First-principles data

1. NH2/NH-terminated β-Si3N4(0001) (6.0 NH2 nm⁻², 6.0 NH nm⁻²), band of the Si-N stretch of NH bonded to Hf and Si (mixed with the motion of the slab's own bonds; twist of NH2 bonded to Hf and Si; 2 modes per cell) at the reacting site before the step N-Hf(NH2)(NMe2)2* + NH3 → N-Hf(NH2)2(NMe2)* + HNMe2 (earlier: Hf(NMe2)4 binds at N-H and loses NMe2 as HNMe2, then NH3 replaces the grafted group's NMe2 with NH2, releasing HNMe2), 1.5 nm² supercell: DFT (PBEsol) average bond length for the stretching mode 1.708 Å
2. trigonal Al3Pd2 in P-3m1, suspended 0.64 nm diameter [10-10]-oriented nanowire, wire stoichiometry Al9Pd6, 15 atoms in the 1D unit cell: DFT (r2SCAN) (remark: this method missed its lab check on elements' work functions; partly reconstructed from the ideal cut) work function 4.30 eV
3. amorphous In-Ga mixed oxide with a molar In-to-Ga ratio of 1:5, metal atom (of those within 4 Å) whose 1s level changes most at an O vacancy (charge +2): LAK on r2SCAN geometries (remark: such values missed their lab check; a learned potential made the glass; some sites include a lasting rearrangement of the glass) ⁷¹Ga QCC magnitude (C_Q), avg. of 32 sites where the metal is Ga 24.8 MHz, ⁷¹Ga QCC magnitude (C_Q), min. of 32 sites where the metal is Ga 10.6 MHz, maximum magnitude of C_Q(⁷¹Ga) over 32 such Ga sites 47.4 MHz, std. dev. (1σ) of abs(C_Q) for ⁷¹Ga over 32 sites where the atom is Ga 8.1 MHz, site-averaged size of the nuclear quadrupole coupling constant C_Q of ⁷¹Ga over 28 sites with 4 O neighbors 25.4 MHz, site-averaged size of the nuclear quadrupole coupling constant C_Q of ⁷¹Ga over 4 sites with 5 O neighbors 20.9 MHz
4. amorphous HfO2 sandwiched between TiN(001) electrodes, N atom (bonded to 6 Ti at 2.05 to 2.20 Å; bonded to the added Ti; in the electrode's outer plane) at Ti on Hf's site (2.1 Å into the amorphous HfO2 from the electrode's outer plane) in a stack: r2SCAN ΔSCF (remark: atoms' shifts narrowly missed their lab check; one small model of the interface; the stack has a lower, rebuilt form) ΔBE (N 1s, same atom, with defect minus without) 0.12 eV
5. reaction Ni(CH2CHCH2)(Cp)* → Ni(cyclo[CCHCHCHCH])(CH2CHCH2)* + H* on Ni/Si-terminated NiSi(111) precovered with 3.5 CH3 per nm², 1.16 nm² surface supercell: RPBE//rev-vdW-DF2 (remark: the barrier may be far too high, as the path may not begin at the reactant's lowest pose; the layer rearranges into a higher form than its reference, and a lower one may exist) transition-state energy referenced to the vapour-phase reactant 2.05 eV
6. zinc-blende GaP, complex of N incorporated on the P sublattice and a Ga vacancy (N_P–V_Ga), charge -2, spin 1/2, about C1 symmetry, nucleus: P with 4 Ga at 2.36 to 2.38 Å, 3.94 Å from the atom with the most spin: DD-PBE0 on HSE06 geometries (remark: the isotropic part lacks core polarization) isotropic hfcc a(³¹P) 19.2 MHz, b(³¹P) (A∥ = a + 2b) 11.1 MHz
7. water attack on cluster-modeled SiO2 (Si(OH)F2-OSiH3) with Si-O bond rupture in aqueous solution, associative pathway in pure water, 2 extra explicit H2O: ωB97M-V/SMD//B3LYP-D4 (remark: this method missed its lab check) E_elec(PC) rel. to isolated reactants -33.9 kJ/mol
8. amorphous In-Zn mixed oxide with a molar In-to-Zn ratio of 1:2, O atom (bonded to 2 In and 2 Zn; to 2 In and 3 Zn without the defect; 2.38 Å from the defect) at interstitial H (charge -1; as a hydroxyl; nearest metals Zn at 2.5 Å, Zn at 2.6 Å, Zn at 2.7 Å, Zn at 2.8 Å and Zn at 2.9 Å): DFT (r2SCAN) (remark: not checked against measurements; a learned potential made the glass; it may ionize in a larger cell; metals trap two of the electrons, and in HSE06 such forms are almost never as stable as charge +1; includes a lasting rearrangement of the glass; without the cell's charged background, about 0.2 eV higher per unit of positive charge; with the core hole its sign may differ) initial-state O 1s core-level shift (CLS) from the mean O binding energy in the defect-free film 0.14 eV, initial-state ΔBE(O 1s) vs. the same atom without the defect -0.22 eV
9. Al2O3/cation-terminated In0.5Ga0.5As(001), Ga atom (bonded to 2 O at 1.85 to 1.88 Å and 2 As at 2.43 to 2.44 Å; 1.9 Å from the defect's centre; 1.0 Å into the In0.5Ga0.5As from the interface) at an O vacancy (charge 0; at the interface) in a stack: r2SCAN ΔSCF on HSE06 geometries (remark: atoms' shifts narrowly missed their lab check; one small model of the interface; the alloy is an ordered stand-in; includes a wider rearrangement of the stack; its carriers may lie in a trap of the stack's own; atoms move off their sites) ΔBE (Ga 2p, same atom, with defect minus without) -0.19 eV
10. ordered Hf0.5Zr0.5O2 in Pc, complex of an O vacancy and a H interstitial (V_O–H_i), O site, 1 Hf + 2 Zr neighbours at a mean 2.11 Å, net moment 0 μB at charge -1 and 1 μB at charge -2, metastable form at charge -1: hybrid DFT (HSE06) (remark: such energies were too low in their lab check) vertical absorption energy for exciting an electron from the defect at charge -2 to the conduction band 1.55 eV
11. aqueous-phase cleavage by HCl of the Ti-N bond in the nitrogen-rich titanium nitride cluster model Ti(NH2)3-NHTi(NH2)3, adduct-free direct pathway, 1 M etchant as a preformed complex, 3 added explicit waters: ωB97M-V/SMD//B3LYP-D4 (remark: this method missed its lab check; the change with temperature is unreliable; the metal has fewer neighbors than in many solids, so may react far more easily than its film; the metal may hold too few waters; ωB97M-V's barriers on metals are below measured ones; forms with a further bridge, which can be much lower, were left out) effective activation Gibbs energy at 80 °C (maximum rise above the lowest preceding minimum, reactants included) 72.0 kJ/mol, log10(k_Eyring/s⁻¹) per bond at 80 °C with 1 mol/L pre-associated etchant 2.2
12. hexagonal B2Ta in P6/mmm, vacancy-mediated Ag diffusion, on the Ta sublattice, in a pair with one Ta vacancy: optB86b-vdW on r2SCAN geometries (remark: not checked against measurements) E_b(solute–vacancy), with E_b > 0 for attraction 0.10 eV